When ZrTi2Pd3 (P4/mmm) is calculated with DFT-r2SCAN, the volume is 16.3 Å3/atom. We ran DFT-r2SCAN on orthorhombic SnY6Si2 (#71) and found that its first-neighbor distance r(Si–Si) is 2.39 angstrom, its nearest-neighbour bond length d(Y–Si) is 2.88 angstrom and its nearest-neighbour bond length d(Y–Sn) is 3.17 angstrom. When NaPbVO5 (C2/c) is calculated with DFT-r2SCAN, the electron band mass is 0.94 m_e. When orthorhombic In3Rh2TiZr2 (#38) is calculated with DFT-r2SCAN, the plasma frequency is 3.17 eV, the Fermi velocity vF (rms) is 4.27 ×10⁵ m/s, the figure of merit ρ0λ is 22.0 ×10⁻¹⁶ Ω m², the smallest principal plasma frequency is 2.16 eV, the maximum Drude plasma frequency is 4.51 eV and the ρ0λ along the best axis is 11.8 ×10⁻¹⁶ Ω m². When tetragonal IrMnZr2 (#123) is calculated with DFT-r2SCAN, the principal EFG component Vzz at the Zr site is -0.83 ×10²¹ V/m², the (Vxx − Vyy)/Vzz at the Zr site is 0.00, the magnitude of e²qQ/h at the Zr site is 3.55 MHz, the maximum zirconium nuclear quadrupole resonance (NQR) frequency is 1.06 MHz, the principal EFG component Vzz at the Mn site is 1.22 ×10²¹ V/m² and the (Vxx − Vyy)/Vzz at the Mn site is 0.00. We ran DFT-r2SCAN on Hf(SeO3)2 (P21/c) and found that its nearest-neighbour bond length d(Se–O) is 1.69 angstrom and its nearest-neighbour bond length d(Hf–O) is 2.05 angstrom. When triclinic CrIn2SrF8 (#2) is calculated with r2SCAN+U, the total magnetic moment per atom is 0.33 μB per atom. When orthorhombic Ni3AsS (#26) is calculated with DFT-r2SCAN, the number of 3d electrons per nickel atom in filled states is 8.8, the nickel 3d band centre (filled states only, Fermi level at zero) is -2.30 eV, the number of 4s electrons per arsenic atom in filled states is 1.7, the arsenic 4s band centre (filled states only, Fermi level at zero) is -12.43 eV, the number of 4p electrons per arsenic atom in filled states is 3.7 and the arsenic 4p band centre (filled states only, Fermi level at zero) is -5.00 eV. We ran DFT-r2SCAN on hexagonal Ga2RhMg3Y3 (#189) and found that its yttrium 4d density of states at the Fermi energy per eV per yttrium atom is 1.12, its rhodium 4d density of states at the Fermi energy per eV per rhodium atom is 0.38, its gallium 4s density of states at the Fermi energy per eV per gallium atom is 0.014 and its gallium 4p density of states at the Fermi energy per eV per gallium atom is 0.62. When cubic GaAuMg (#216) is calculated with DFT-r2SCAN, the bare intraband plasma frequency ħω_p is 7.71 eV, the lowest plasmon energy ħω_pl is 2.99 eV, the transparency bandwidth above the plasmon resonance is 0.00 eV, the LSPR quality factor −ε′/ε″ (λ = 633 nm) is 2.8, the solar absorptance αs (opaque) is 20 % and the visible light transmittance of a 10 nm film is 46 %. When tetragonal Zr5Si2Te (#140) is calculated with DFT-r2SCAN, the average atomic basin volume of zirconium from Bader analysis is 17.2 Å³, the average atomic basin volume of silicon from Bader analysis is 22.1 Å³ and the average atomic basin volume of tellurium from Bader analysis is 30.4 Å³. When tetragonal Zn4Pd3MgSr2 (#115) is calculated with DFT-r2SCAN, the average atomic basin volume of strontium from Bader analysis is 19.0 Å³, the average atomic basin volume of magnesium from Bader analysis is 8.0 Å³, the average atomic basin volume of palladium from Bader analysis is 26.3 Å³ and the average atomic basin volume of zinc from Bader analysis is 19.8 Å³. We ran r2SCAN+rVV10 on trigonal TaBS (#164) and found that its electronic density of states at the Fermi level N(EF) is 0.16 per eV per atom. We ran DFT-HSE06 on trigonal Sn2CoBa3O9 (#164) and found that its maximum absolute site-projected moment within Co spheres is 3.33 Bohr magnetons and its maximum absolute site-projected moment within O spheres is 0.21 Bohr magnetons. When orthorhombic Fe2ScBC (#63) is calculated with DFT-r2SCAN, the elastic constant C11 is 280 GPa, the elastic constant C12 is 120 GPa, the elastic constant C13 is 136 GPa, the elastic constant C22 is 334 GPa, the elastic constant C23 is 89.0 GPa and the elastic constant C33 is 364 GPa. We ran r2SCAN+rVV10 on tetragonal AuRb5Br4 (#139) and found that its number of 4p electrons per rubidium atom in filled states is 6.0, its mean energy of the filled rubidium 4p states measured from the valence band edge is -9.77 eV, its number of 5d electrons per gold atom in filled states is 10, its mean energy of the filled gold 5d states measured from the valence band edge is -1.11 eV, its number of 4p electrons per bromine atom in filled states is 5.8 and its mean energy of the filled bromine 4p states measured from the valence band edge is -1.45 eV. When tetragonal Co2CaSi2 (#139) is calculated with DFT-r2SCAN, the σ_abs/V for a small spherical nanoparticle in water at λ = 400–700 nm is 18 μm²/μm³ and the σ_abs/V for a small spherical nanoparticle in water at λ = 700–1350 nm is 7.7 μm²/μm³. When tetragonal Cu2PdNi (#123) is calculated with DFT-r2SCAN, the number of 3d electrons per nickel atom in filled states is 8.9, the nickel 3d band centre (filled states only, Fermi level at zero) is -1.61 eV, the number of 4d electrons per palladium atom in filled states is 9.5, the palladium 4d band centre (filled states only, Fermi level at zero) is -2.73 eV, the number of 3d electrons per copper atom in filled states is 9.7 and the copper 3d band centre (filled states only, Fermi level at zero) is -2.57 eV. When monoclinic Zn5Cu2Hf4 (#10) is calculated with DFT-r2SCAN, the colour parameter L* is 79, the a* value is 4, the CIELAB b* is 5 and the CIELAB chroma is 6. When tetragonal Zn3Pd2Nb (#123) is calculated with DFT-r2SCAN, the niobium 4d density of states at the Fermi energy per eV per niobium atom is 0.78, the palladium 4d density of states at the Fermi energy per eV per palladium atom is 0.13 and the zinc 3d density of states at the Fermi energy per eV per zinc atom is 0.009. We ran r2SCAN+SOC on orthorhombic La3SiN4F (#62) and found that its r2SCAN-calculated gap including spin-orbit effects is 2.37 eV. When HgIr2S4 (Fd-3m) is calculated with DFT-r2SCAN, the electron band mass is 0.43 m_e. When tetragonal AlSc2Y6 (#136) is calculated with DFT-r2SCAN, the logarithmic volume derivative of the magnetic moment is 0.50 and the bulk modulus of elasticity is 44.6 GPa. When TlAmBr3 (Cmcm) is calculated with r2SCAN+rVV10, the electron DOS effective mass is 0.25 m_e, the effective conduction band density of states (300 K) is 3.1e+18 cm⁻³, the splitting between the lowest CB and the next like-spin CB is 0.54 eV, the opposite-spin CB edge relative to the overall CB minimum is 0.34 eV, the effective mass of holes is 4.7 m_e and the mh* (DOS) is 9.1 m_e. When orthorhombic SnAu2P2 (#63) is calculated with DFT-r2SCAN, the ε2^inter(3 eV) is 10 and the ε2^inter(5 eV) is 8.7. When orthorhombic Al12FeMn (#38) is calculated with DFT-r2SCAN, the formation energy per atom is -0.12 eV atom⁻¹. When triclinic MgNa3HP2O8 (#2) is calculated with r2SCAN shifted to the HSE06 gap, the direct absorption edge (α = 1 μm⁻¹) is 8.22 eV, the calculated absorption onset relative to the band gap is 1.28 eV, the direct absorption edge (α = 10 μm⁻¹) is 8.72 eV, the α_dir(589 nm) is 0.00 per μm and the ideal solar cell efficiency for a 0.5 μm thick absorber with direct absorption only is 0.0 %. We ran r2SCAN+rVV10 on monoclinic BiTmRb2S4 (#10) and found that its volume is 27.2 Å3/atom. We ran r2SCAN+rVV10 on monoclinic C12H13N3O6 (#4) and found that its nearest-neighbour bond length d(C–O) is 1.40 angstrom. We ran r2SCAN+rVV10 on cubic Pa6NCl15 (#229) and found that its electron DOS effective mass is 4.4 m_e, its effective conduction band density of states (300 K) is 2.3e+20 cm⁻³, its splitting between the lowest CB and the next like-spin CB is 0.00 eV, its opposite-spin CB edge relative to the overall CB minimum is 0.32 eV, its effective mass of holes is 7.5 m_e and its mh* (DOS) is 3.3 m_e. When tetragonal CoFeCaSi2 (#119) is calculated with DFT-r2SCAN, the number of 3d electrons per iron atom in filled states is 7.0, the iron 3d band centre (filled states only, Fermi level at zero) is -2.03 eV, the number of 3d electrons per cobalt atom in filled states is 8.1, the cobalt 3d band centre (filled states only, Fermi level at zero) is -1.83 eV, the number of 3p electrons per silicon atom in filled states is 3.2 and the silicon 3p band centre (filled states only, Fermi level at zero) is -3.27 eV. We ran DFT-r2SCAN on monoclinic KSbP2S6 (#4) and found that its VB1–VB2 splitting is 0.05 eV.